Computed values

| formula | symmetry | system | method | remark | result |
|---|---|---|---|---|---|
| MgO | - | Fe_Mg, charge +2, spin 2, about D4h symmetry, nucleus: Mg with 6 O at 2.06 to 2.14 Å, 3.01 Å from the atom with the most spin, mean of 4 alike | HSE | - | e²qQ/h for ²⁵Mg -2.39 MHz; quadrupole asymmetry parameter 0.57; net unpaired spin inside the atomic Voronoi polyhedron 0.002 electrons; PAW-sphere s spin population of the atom 0.001 electrons |
| wurtzite AlN | P63mc | Hf on Al's site next to Mg on Al's site, charge +1, spin 1/2, about Cs symmetry, nucleus: Mg with 4 N at 1.99 to 2.18 Å, part of the defect, 2.18 Å from the atom with the most spin | HSE | - | e²qQ/h for ²⁵Mg 19.1 MHz; quadrupole asymmetry parameter 0.31; net unpaired spin inside the atomic Voronoi polyhedron 0.028 electrons; PAW-sphere s spin population of the atom -0.003 electrons; p contribution to the site's PAW-sphere spin magnetisation 0.008 electrons; d contribution to the site's PAW-sphere spin magnetisation 0.005 electrons |
| baddeleyite-type HfO2 | - | Mg_Hf-Ta_Hf complex, charge 0, spin 1/2, about C1 symmetry, nucleus: Mg with 6 O at 2.01 to 2.25 Å, part of the defect, 2.16 Å from the atom with the most spin | HSE | this charge is never the stable one | e²qQ/h for ²⁵Mg 4.27 MHz; quadrupole asymmetry parameter 0.54; net unpaired spin inside the atomic Voronoi polyhedron -0.003 electrons; PAW-sphere s spin population of the atom -0.001 electrons; p contribution to the site's PAW-sphere spin magnetisation -0.001 electrons |